Calculated properties

Crystal, Space group, System, Method, Remark, Result
Y2Sc3AlN6, P3m1, -, PBEsol, -, volume 11.7 Å³ per atom
HfZr₂GeO₈, #115, -, PBE, -, volume 11.3 Å³ per atom
Hf2TiSiO8, I-4m2, -1.2% uniaxial strain along [110], PET-OMat-S (machine-learned potential), -, "energy relative to the unstrained cell 0.738 meV/atom; uniaxial stress, positive in tension -1.703 GPa"
AlZrGeN, #187, pressure: 1.5 GPa, rev-vdW-DF2, doubtful, density of states within about 0.2 eV of the Fermi level 0.256 states/eV per atom